We ran PET-OMAD-S (machine-learned potential) on orthorhombic In<sub>3</sub>Pt<sub>3</sub>Sc<sub>2</sub>Zr in Amm2 and found that its volume is 19.0 Å³/atom.
We ran TASK on orthorhombic MnTlAgTe<sub>2</sub> in F222 and found that its magnetic moment is 0.00 μB/atom.